Simulation summary

Q: What does PET-OMat-S (machine-learned potential) give for CoPdNi2Ge2Si2 (space group Pm) (1 + 1 superlattice)?
A: The G_H is 59.41 GPa, the modulus of elasticity (Hill average) is 157.6 GPa, the highest Γ-point phonon frequency of the simulation cell is 392.8 cm-1, the ν (Hill average) is 0.326, the polycrystalline longitudinal sound velocity is 5.565 km s⁻¹ and the shear sound speed (polycrystalline) is 2.826 km s⁻¹.

Q: What does PET-OMAD-S (machine-learned potential) give for Ag₂Cu₄SnAu (space group #156) (superlattice with 1/1 periodicity)?
A: The G_H is 27.74 GPa, the modulus of elasticity (Hill average) is 77.00 GPa, the elastic stiffness c11 is 147.4 GPa, the elastic stiffness c12 is 108.4 GPa, the elastic stiffness c13 is 87.69 GPa and the elastic stiffness c33 is 169.1 GPa.

Q: What does DFT (PBE) give for In₂Al₂SbAs₂P (space group #25) (superlattice with 1/1 periodicity)?
A: The G_H is 30.66 GPa and the modulus of elasticity (Hill average) is 77.71 GPa.

Task: estimate the GFN1-xTB (tight binding) result for WS₂ (space group #194).
Answer: G_H 36.84 GPa, modulus of elasticity (Hill average) 92.55 GPa, elastic stiffness c11 204.8 GPa, elastic stiffness c12 40.00 GPa, elastic stiffness c13 15.20 GPa and elastic stiffness c33 81.91 GPa
Experimentally, WS2 (P63/mmc) has a Young's modulus of 302.4 GPa (monolayer).